Simulation summary

compound	symmetry	case	theory	remark	net magnetization [Bohr magnetons per atom]
CeSb	Fm-3m	(001) surface, 9.4 Å film	DFT-PBEsol	-	0.43
tetragonal Au2NpSi2 (1 0 0)	I4/mmm	4.2 Å thick film	DFT (r2SCAN)	-	0.81
WCo8	I4/mmm	(001) surface, 5.2 Å film	DFT (r2SCAN)	-	1.37
cubic CoRuMnSi (1 1 0)	F-43m	4.0 Å thick film	DFT-PBEsol	-	0.98
cubic Rh3Cr (1 1 1)	Pm-3m	8.6 Å thick film	DFT-PBEsol	-	0.41
triclinic Ni7Co4Fe	P-1	-	DFT (LDA)	-	1.12
tetragonal NiCrN2	I-42d	-	DFT-PBEsol	doubtful	0.02
Co5Pd	P4/mmm	-	DFT (r2SCAN)	-	1.59
orthorhombic FeLa3C3 (1 1 0)	Cmcm	13.4 Å thick film	BLYP	-	0.08
tetragonal CuNi2 (0 0 1)	I41/amd	20.9 Å thick film	HISS	-	0.57
Ni8Cu	I4/mmm	(110) surface, 20.8 Å film	DFT-PBEsol	-	0.54
orthorhombic NiPd6Co2 (1 0 0)	Fmmm	3.8 Å thick film	DFT-PBEsol	-	0.78
tetragonal AgEuSeF (1 0 0)	P4/nmm	10.2 Å thick film	hybrid DFT (HSE06)	-	1.75
tetragonal CuNiCoTi	P4mm	-	DFT-PBEsol	-	0.05
PbFCl-type NdSF (1 0 0)	-	5.8 Å thick film	hybrid DFT (HSE06)	-	1.00
Fe4Ge	-	(110) film, about 9 Å thick	DFT-PBEsol	-	1.83
rutile-type chromium(IV) oxide (1 0 0)	-	6.6 Å thick film	vdW-DF-cx	-	0.67
TiVZn4	P4/mmm	(110) surface, 9.6 Å film	DFT (r2SCAN)	doubtful: the cell isn't fully relaxed	0.29
monoclinic V3CaO8 (1 1 0)	C2/m	14.0 Å thick film	r²SCAN+rVV10	-	0.08
rhombohedral SnGaNiSiO6	R3	-	DFT (r2SCAN)	-	0.21
monoclinic Ni3Cu2Ag4	Cm	-	WC	-	0.08
trigonal AlCoIr2 (11-20)	P3m1	4.1 Å thick film	DFT (LDA)	-	0.25
tetragonal AuNi	P4/nmm	-	optPBE-vdW	doubtful: the k-mesh, or the interpolation on it, may be too coarse	0.21
trigonal Cu3NiCo2 (11-20)	P3m1	7.4 Å thick film	hybrid DFT (HSE06)	-	0.81
MnBiSe2Br	-	(001) film, about 13 Å thick	DFT (LDA)	not the ground state	0.98
cubic CrSbSe	P213	-	DFT-PBEsol	-	1.00
rhombohedral ZrCrCN (11-20)	R3m	7.9 Å thick film	HSE12s	not the ground state	0.55
MgSnFeF6	C2	(100) surface, 7.9 Å film	r²SCAN+rVV10	-	0.44
Ti2CoGa3	P63/mmc	(10-10) surface, 13.0 Å film	DFT (r2SCAN)	-	0.47
orthorhombic ZnNi4O5 (0 0 1)	Immm	7.3 Å thick film	HSEsol	not the ground state	0.80
cubic Sn3Fe13	Pm-3m	-	DFT-PBEsol	-	1.78
orthorhombic Zn5VHf6 (0 1 0)	Cmmm	13.9 Å thick film	DFT-PBEsol	-	0.00